SrNiO2 (Cmcm, no. 63) | r2SCAN+U | net magnetic moment: 0.00 μB per atom